Computed values

r2SCAN gives Rb₂CaH₄ [I4/mmm] (-2% (110) biaxial strain) a harmonic average of the effective mass of holes over crystal directions of 1.573 m_0, an E_strain of 2.614 meV per atom and an average of the two in-plane principal stresses (tension taken as positive) of -0.926 GPa.